DFT results

PtAg3 [Pm-3m], r2SCAN structure | HSE06 + Boltzmann transport with a constant mean free path (remark: the same calculation in r2SCAN missed its lab check) | apparent carrier density from the size of the mean Hall coefficient at 295 K: 13.3 ×10²² cm⁻³ | Hall mobility at 295 K per nm of mean free path: 0.444 cm²/(V s)
HfNi4As2 [P42/mnm], r2SCAN structure | PBEsol + Boltzmann transport with a constant mean free path (remark: the same calculation in r2SCAN missed its lab check) | apparent carrier density from the size of the mean Hall coefficient at 295 K: 17.6 ×10²² cm⁻³ | Hall mobility at 295 K per nm of mean free path: 0.293 cm²/(V s)
CaGa [Cmcm], r2SCAN structure, axes a < c < b | LAK + Boltzmann transport with a constant mean free path (remark: the same calculation in r2SCAN missed its lab check; the lattice has imaginary phonons at 295 K in one or more functionals; so anisotropic that a polycrystal's value can lie far from the mean) | apparent carrier density from the size of the mean Hall coefficient at 295 K: 1.34 ×10²² cm⁻³ | Hall mobility at 295 K per nm of mean free path: 2.56 cm²/(V s)
cubic Laves phase NaPt2, r2SCAN structure | r2SCAN + spin-orbit coupling + Boltzmann transport with a constant mean free path (remark: the same calculation in r2SCAN missed its lab check) | apparent carrier density from the size of the mean Hall coefficient at 295 K: 3.44 ×10²² cm⁻³ | Hall mobility at 295 K per nm of mean free path: 1.31 cm²/(V s)
SrOs2P2 [I4/mmm], r2SCAN structure | LAK + Boltzmann transport with a constant mean free path (remark: the same calculation in r2SCAN missed its lab check) | apparent carrier density from the size of the mean Hall coefficient at 295 K: 3.31 ×10²² cm⁻³ | Hall mobility at 295 K per nm of mean free path: 0.939 cm²/(V s)
CaRh3B2 [P6/mmm], r2SCAN structure | HSE06 + Boltzmann transport with a constant mean free path (remark: the same calculation in r2SCAN missed its lab check) | apparent carrier density from the size of the mean Hall coefficient at 295 K: 2.22 ×10²² cm⁻³ | Hall mobility at 295 K per nm of mean free path: 1.13 cm²/(V s)
CaPd2Ge2 [I4/mmm], r2SCAN structure | r2SCAN + Boltzmann transport with a constant mean free path (remark: this method missed its lab check; the bands' parts of the mean Hall coefficient nearly cancel, so unequal scattering could change even its sign) | apparent carrier density from the size of the mean Hall coefficient at 295 K: 10.5 ×10²² cm⁻³ | Hall mobility at 295 K per nm of mean free path: 0.531 cm²/(V s)
Y3Zn11 [Immm], r2SCAN structure, axes a < b < c | r2SCAN + Boltzmann transport with a constant mean free path (remark: this method missed its lab check) | apparent carrier density from the size of the mean Hall coefficient at 295 K: 3.72 ×10²² cm⁻³ | Hall mobility at 295 K per nm of mean free path: 1.05 cm²/(V s)
Mo2OsB2 [Pnnm], r2SCAN structure, axes c < a < b | HSE06 + Boltzmann transport with a constant mean free path (remark: the same calculation in r2SCAN missed its lab check) | apparent carrier density from the size of the mean Hall coefficient at 295 K: 5.46 ×10²² cm⁻³ | Hall mobility at 295 K per nm of mean free path: 0.913 cm²/(V s)
Y5Si3 [P63/mcm], r2SCAN structure | PBEsol + Boltzmann transport with a constant mean free path (remark: the same calculation in r2SCAN missed its lab check) | apparent carrier density from the size of the mean Hall coefficient at 295 K: 0.411 ×10²² cm⁻³ | Hall mobility at 295 K per nm of mean free path: 3.89 cm²/(V s)
Cd3In [Pm-3m], r2SCAN structure | r2SCAN + spin-orbit coupling + Boltzmann transport with a constant mean free path (remark: the same calculation in r2SCAN missed its lab check; the lattice has imaginary phonons at 295 K in one or more functionals) | apparent carrier density from the size of the mean Hall coefficient at 295 K: 30.3 ×10²² cm⁻³ | Hall mobility at 295 K per nm of mean free path: 0.238 cm²/(V s)
YAl2Si2 [P-3m1], r2SCAN structure | LAK + Boltzmann transport with a constant mean free path (remark: the same calculation in r2SCAN missed its lab check; so anisotropic that a polycrystal's value can lie far from the mean) | apparent carrier density from the size of the mean Hall coefficient at 295 K: 1.07 ×10²² cm⁻³ | Hall mobility at 295 K per nm of mean free path: 3.30 cm²/(V s)
Zr5Pd9P7 [Amm2], r2SCAN structure, axes a < c < b | LAK + Boltzmann transport with a constant mean free path (remark: the same calculation in r2SCAN missed its lab check) | apparent carrier density from the size of the mean Hall coefficient at 295 K: 0.471 ×10²² cm⁻³ | Hall mobility at 295 K per nm of mean free path: 2.47 cm²/(V s)
LaMgSi2 [I41/amd], r2SCAN structure | LAK + Boltzmann transport with a constant mean free path (remark: the same calculation in r2SCAN missed its lab check; so anisotropic that a polycrystal's value can lie far from the mean) | apparent carrier density from the size of the mean Hall coefficient at 295 K: 2.24 ×10²² cm⁻³ | Hall mobility at 295 K per nm of mean free path: 0.842 cm²/(V s)
RhSn2 [Cmce], r2SCAN structure, axes b < c < a | r2SCAN + spin-orbit coupling + Boltzmann transport with a constant mean free path (remark: the same calculation in r2SCAN missed its lab check; so anisotropic that a polycrystal's value can lie far from the mean) | apparent carrier density from the size of the mean Hall coefficient at 295 K: 1.03 ×10²² cm⁻³ | Hall mobility at 295 K per nm of mean free path: 2.66 cm²/(V s)
γ-MoNi3, r2SCAN structure, axes a < c < b | r2SCAN + spin-orbit coupling + Boltzmann transport with a constant mean free path (remark: the same calculation in r2SCAN missed its lab check; so anisotropic that a polycrystal's value can lie far from the mean) | apparent carrier density from the size of the mean Hall coefficient at 295 K: 9.45 ×10²² cm⁻³ | Hall mobility at 295 K per nm of mean free path: 0.627 cm²/(V s)